compound, symmetry, case, method, remark, VBM depth below vacuum [eV]
monoclinic In3AlN2As2, Cm, "(010) slab, 3.6 Å thick film", hybrid DFT (HSE06), -, 5.8
SrMg2O3, Immm, "(010) surface, 8.3 Å film", MVS, -, 4.7
tetragonal lithium oxide (Li2O), P4_2/mnm, "(001) slab, 18.4 Å thick film", mTASK, -, 4.7
rhombohedral CaHgI2, R-3m, "(11-20) slab, 15.4 Å thick film", DFT (r2SCAN), -, 5.8
tetragonal thallium gallium diselenide (TlGaSe2), I4/mcm, "(100) slab, 8.0 Å thick film", DFT (LDA), -, 6.0
InGa2AlS6, C2/c, "(001) surface, 12.4 Å film", r2SCAN+SOC, -, 6.6
trigonal NaLiTa2S4, P-3m1, "(11-20) slab, 8.3 Å thick film", DFT (r2SCAN), -, 3.8
Cd5STe4, I-4m2, "(100) surface, 9.0 Å film", hybrid DFT (HSE06), -, 5.8
monoclinic Y2Sc3GaN6, C2/m, "(100) slab, 13.7 Å thick film", DFT (r2SCAN), -, 3.1
orthorhombic Si3C2Ge, Pmn2_1, "(100) slab, 7.8 Å thick film", hybrid DFT (HSE06), doubtful: this k-mesh is coarse for a metal, 5.3
monoclinic Sn4SeTe3, P2/c, "(110) slab, 11.1 Å thick film", optB88-vdW, -, 4.2
AgBS2, -, "(100)-oriented film, ~13 Å thick, indexed on the ordered crystal's axes, outermost S replaced by O", hybrid DFT (HSE06), -, 6.3
tetragonal Rb2NiH4, I4/mmm, "(100) slab, 5.9 Å thick film", GAM, -, 3.1
GdLuO3, Pnma, "(001) surface, 11.2 Å film", DFT (PBEsol), -, 5.0
monoclinic AgNCO, P2_1/m, "2D sheet, 2 monolayers", GAM, -, 7.4
Cs5CuBi2, R-3m, "(11-20) surface, 16.1 Å film", DFT (PBEsol), -, 2.2
SbS2, -, "Se substituting for S (next to 1 Sb) in a sheet, 1 in 20", DFT (r2SCAN), -, 5.0
orthorhombic ScPoBr, Pmmn, "2D sheet, 2 monolayers", BEEF-vdW, -, 5.1
trigonal GeSi5C2, P3m1, "(11-20) slab, 6.7 Å thick film", mBEEF, -, 5.0
monoclinic KSnFBr2, P2_1/m, "2D sheet, layer number N = 1", r2SCAN+D3(BJ), -, 6.1
Ga2TeS, -, "Zn substituting for Ga (next to 1 Ga, 1 S and 2 Te) in a sheet, 1 in 16", HSE12s, doubtful, 5.9
tetragonal NaAlSe2, I4/mcm, "(100) slab, 11.3 Å thick film", DFT (PBEsol), -, 6.1
Ca3SeC3, P-6m2, "(11-20) surface, 6.1 Å film", DFT (PBEsol), -, 3.2
monoclinic lanthanum orthoantimonate (LaSbO4), C2/c, "(001) slab, 8.2 Å thick film", optB88-vdW, -, 5.8
trigonal AlSiO3, P-31m, "(10-10) slab, 8.2 Å thick film", DFT (PBEsol), -, 5.9
calcium carbonate-IIIb, -, "(100) slab, 8.7 Å thick film", DFT (LDA), -, 5.9
germanium ditelluride (GeTe2), -, "(001)-oriented film, approximately 12 Å thick", DFT (LDA), -, 5.2
MgCd3Zn2S6, -, "(10-10) film, about 12 Å thick ({11-20} on the underlying hexagonal axes)", DFT (r2SCAN), -, 6.4
monoclinic SrCuBiS3, P2_1/m, "(001) slab, 8.4 Å thick film", DFT (PBEsol), -, 4.7
tetragonal Hg2SiTe4, I-42m, "(101) slab, 16.7 Å thick film", TM, -, 5.2
Fe2Nb2O7, C2/m, "(110) surface, 10.0 Å film", MVS, -, 4.3
PdSnSe4, C2/m, "sheet, 4 layers", HISS, -, 5.9